First-principles data

(-111) facet of monoclinic HfO2 hydroxylated to 2.3 terminal and 2.3 bridging OH sites per nm², band of the Mo-O stretch of O bonded to Mo (one mode per cell) at the reacting site after the step O-H* + MoF6 → O-MoF5* + HF, 1.3 nm² cell; PBEsol (remark: such values missed their lab check in r2SCAN+rVV10; other bonds also changed, which the equation doesn't show; the product may have lower forms); vibrational frequency in the harmonic approximation: 983 1/cm
otherwise H-covered Si(001)-2×1, gain peak (mostly the Si-H stretch of SiH bonded to three Si) in the infrared difference spectrum (after less before, reacting groups only, field normal to the surface, 20 cm-1 line width) of the step BH3(g) → BH2* + H* (at neighbouring atoms of two dimers in one row (bare Si and bare Si)), 2.4 nm² cell; r2SCAN+rVV10 (remark: the product may have lower forms); vibrational frequency in the harmonic approximation: 2187 1/cm
hydroxylated α-cristobalite SiO2(101) (single silanols, 4.9 OH/nm²), band of the antisymmetric deformation of CH3 bonded to O (6 modes per cell) at the reacting site before the step O-Hf(OMe)3* + H2O → O-Hf(OH)(OMe)2* + MeOH (earlier: Hf(OMe)4 monomer binds at O-H and loses OMe as MeOH), 1.6 nm² cell; PBEsol (remark: such values missed their lab check in r2SCAN+rVV10); harmonic vibrational frequency (intensity-weighted average): 1423 1/cm
Ge(111), with one H on each top Ge atom, gain peak (mostly the antisymmetric deformation of CH3 bonded to N; the lower in wavenumber of 2 such) in the infrared difference spectrum (after less before, reacting groups only, field normal to the surface, 20 cm-1 line width) of the step Ge-H* + Hf(NMe2)4 → Ge-Hf(NMe2)3* + HNMe2, 1.2 nm² cell; r2SCAN+rVV10 (remark: the product may have lower forms); vibrational frequency in the harmonic approximation: 1466 1/cm
InGaZnO4 (amorphous, surface OH: 6.9 nm⁻²), band of the Ga-O stretch of OH bonded to Ga (the lower in wavenumber of 2 such; one mode per cell) at the reacting site before the step O-H* + O-AlCl2* → (O)2AlCl* + HCl (earlier: AlCl3 monomer binds at O-H and loses Cl as HCl), 1.2 nm² cell; rev-vdW-DF2 (remark: such values missed their lab check in r2SCAN+rVV10; one small patch, and a learned potential made the glass; other bonds also changed, which the equation doesn't show); vibrational frequency in the harmonic approximation: 595 1/cm
wurtzite aluminum nitride, Ge–Si complex (Ge_Al–Si_Al), charge -2, Cs symmetry, local vibrational mode: the only one, mainly a stretch of N-Si; RPBE at r2SCAN's lattice; harmonic vibrational frequency (72-site supercell, single k-point): 1019 1/cm
hydroxylated α-Al2O3(0001), with 15.3 bridging OH per nm², band of the bend of CH bonded to two C (the 5th highest in wavenumber of 9 such; 2 modes per cell) at the reacting site after the step O-H* + SiPh(OMe)3 → O-SiPh(OMe)2* + MeOH, 1.4 nm² cell; r2SCAN+rVV10 (remark: such values missed their lab check in r2SCAN+rVV10; the product may have lower forms); harmonic vibrational frequency (intensity-weighted average): 1002 1/cm; ν̃_harm with H replaced by ²H: 828 1/cm
clean Mo(110), band of the umbrella of CH3 bonded to three Mo (mixed with the antisymmetric deformation of CH3 bonded to three Mo; one mode per cell) at the reacting site after the step AlMe2(OiPr) → AlMe(OiPr)* + Me*, 1.1 nm² cell; rev-vdW-DF2 (remark: such values missed their lab check in r2SCAN+rVV10; the product may have lower forms); vibrational frequency in the harmonic approximation: 1216 1/cm
clean Ir(111), band of the C-H stretch of CH3 bonded to N (the lower in wavenumber of 2 such; 3 modes per cell) at the reacting site after the step Hf(NMe2)4 → Hf(NMe2)3* + NMe2*, 1.0 nm² cell; r2SCAN+rVV10 (remark: such values missed their lab check in r2SCAN+rVV10; the product may have lower forms); harmonic vibrational frequency (intensity-weighted average): 2882 1/cm; anharmonicity-corrected wavenumber (Morse model): 2751 1/cm; ν̃_harm with H replaced by ²H: 2079 1/cm
β-silicon nitride, Mg–Ti complex (Mg_Si–Ti_Si), charge -1, C1 symmetry, local vibrational mode: the 4th highest of 4, mostly of atoms other than the defect's Mg, in a phonon gap; r2SCAN (remark: its lab check passed, but had no case like this; may lie within the host's longitudinal optical band); vibrational frequency in the harmonic approximation: 754 1/cm
4H-SiC (space group P63mc), C on Si's site next to Mg on Si's site, 4H polytype, charge +1, Cs symmetry, local vibrational mode: the highest of 4, mainly a stretch of C-C; r2SCAN (remark: the ground state's spin is unsure); vibrational frequency in the harmonic approximation: 1221 1/cm; harmonic LVM frequency (defect carbon as ¹³C instead of ¹²C): 1196 1/cm; ω_harm (¹²C → ¹³C at one C 1.43 Å from defect C): 1201 1/cm
wurtzite gallium nitride (space group #186), B–vacancy complex (B_Ga–v_Ga), charge -1, C1 symmetry, local vibrational mode: the 3rd highest of 6 found about its light atoms, in a phonon gap; PBEsol at r2SCAN's lattice (remark: its lab check passed, but had no case like this); vibrational frequency in the harmonic approximation: 469 1/cm
zinc-blende cadmium telluride (space group #216), H–H complex (H_i–H_i), charge 0, D2d symmetry, local vibrational mode: the 2nd highest of 5, mainly a rattling of the whole H2 molecule, 2-fold degenerate; RPBE at r2SCAN's lattice; harmonic vibrational frequency (64-site supercell, single k-point): 476 1/cm
2H-molybdenum disulfide (space group #194), O–Ti complex (O_S–Ti_Mo), 2H polytype, at the measured lattice, charge -1, Cs symmetry, local vibrational mode: the 3rd highest of 3, mostly of atoms other than the defect's O, in a phonon gap; r2SCAN (remark: its lab check passed, but had no case like this); vibrational frequency in the harmonic approximation: 267 1/cm
bare Ru(0001), band of the symmetric Ru-C stretch of CH bonded to two C and Ru (2 modes per cell) at the reacting site after the step RuCp2 → Ru(C5H5)* + C5H5*, 1.0 nm² cell; rev-vdW-DF2 (remark: such values missed their lab check in r2SCAN+rVV10; the product may have lower forms); harmonic vibrational frequency (intensity-weighted average): 303 1/cm
Si2N2O (space group Cmc21), Al on Si's site next to C on N's site, charge 0, C1 symmetry, local vibrational mode: the only one, in a phonon gap; RPBE at r2SCAN's lattice (remark: its lab check passed, but had no case like this); vibrational frequency in the harmonic approximation: 845 1/cm
Si0.5Ge0.5(100), with OH on each dimer's Si and H on its Ge, on alternate sides of the row, band of the Si-O stretch of OH bonded to Si (mixed with the bend of OH bonded to Si; motion of the slab's own bonds; the higher in wavenumber of 2 such; 2 modes per cell) at the reacting site before the step O-H* + SiMe3(NMe2) → O-SiMe3* + HNMe2, 1.2 nm² cell; r2SCAN+rVV10 (remark: one random arrangement of the alloy); harmonic vibrational frequency (intensity-weighted average): 886 1/cm
clean Si0.75Ge0.25(001)-2×1, band of the bend of SiH bonded to three Si (2 modes per cell) at the reacting site after the step AsH3(g) → AsH2* + H* (at the two atoms of one dimer (bare Si and bare Si)), 2.4 nm² cell; PBEsol (remark: the product may have lower forms); harmonic vibrational frequency (intensity-weighted average): 589 1/cm
zinc-blende ZnS(110), with one H2S for each top Zn, a third of them split into SH and H, band of the S-H stretch of SH bonded to Zn (one mode per cell) at the reacting site before the step S-H* + MoO2Cl2 → S-MoO2Cl* + HCl, 1.2 nm² cell; rev-vdW-DF2; vibrational frequency in the harmonic approximation: 2551 1/cm
monoclinic gallium oxide, In–Si complex (In_Ga–Si_Ga), charge +1, at a 6-fold site of Ga and a 4-fold site of Ga, C1 symmetry, local vibrational mode: the 2nd highest of 4; RPBE at r2SCAN's lattice (remark: its lab check passed, but had no case like this); vibrational frequency in the harmonic approximation: 892 1/cm
wurtzite ZnO (space group P63mc), N on O's site next to N on O's site, charge -1, Cs symmetry, local vibrational mode: the 3rd highest of 3; RPBE at r2SCAN's lattice (remark: its lab check passed, but had no case like this; may lie within the host's longitudinal optical band); vibrational frequency in the harmonic approximation: 603 1/cm
zinc-blende gallium phosphide, N–H complex (N_P–H_i), charge 0, C3v symmetry, local vibrational mode: the highest of 4, mainly a stretch of N-H; RPBE at r2SCAN's lattice; harmonic vibrational frequency (64-site supercell, single k-point): 2829 1/cm
clean Rh(111), band of the symmetric C-H stretch of CH3 bonded to Al and Rh (one mode per cell) at the reacting site before the step Cl* + AlMe2* → AlMe2Cl (earlier: AlMe2Cl monomer dissociates at its bond to Cl), 1.0 nm² cell; PBEsol (remark: such values missed their lab check in r2SCAN+rVV10); vibrational frequency in the harmonic approximation: 2861 1/cm
bixbyite yttrium oxide, Ge–N complex (Ge_Y–N_O), charge +1, C1 symmetry, local vibrational mode: the 2nd highest of 4, mainly a stretch of Ge-N; r2SCAN (remark: its lab check passed, but had no case like this); vibrational frequency in the harmonic approximation: 657 1/cm; harmonic frequency ω with nitrogen-15 substituted for the defect's nitrogen-14 atom: 650 1/cm; harmonic LVM frequency with one ¹⁶O located 3.03 Å from the defect N replaced by ¹⁸O: 644 1/cm
hexagonal La2O3 (space group P-3m1), Al on La's site, charge -1, Cs but nearly C3v symmetry, local vibrational mode: the 3rd highest of 4, mostly of atoms other than the defect's Al; HSE06 at r2SCAN's lattice (remark: its lab check passed, but had no case like this); vibrational frequency in the harmonic approximation: 666 1/cm
clean Al(111), band of the Al-F stretch of F bonded to Al and Mo (the lower in wavenumber of 2 such; 3 modes per cell) at the reacting site after the step MoF6 → MoF5* + F*, 1.1 nm² cell; rev-vdW-DF2 (remark: such values missed their lab check in r2SCAN+rVV10; the product may have lower forms); harmonic vibrational frequency (intensity-weighted average): 503 1/cm
zinc-blende indium phosphide, O–H complex (O_P–H_i), charge +2, Cs symmetry, local vibrational mode: the 3rd highest of 5, a bend or wag of H across its bond to O; HSE06 at r2SCAN's lattice (remark: the structure may be metastable in r2SCAN); harmonic vibrational frequency (64-site supercell, single k-point): 586 1/cm
periclase (magnesium oxide), Li–N complex (Li_Mg–N_O), charge +3, Cs symmetry, local vibrational mode: the highest of 3; HSE06 at r2SCAN's lattice (remark: its lab check passed, but had no case like this); vibrational frequency in the harmonic approximation: 1118 1/cm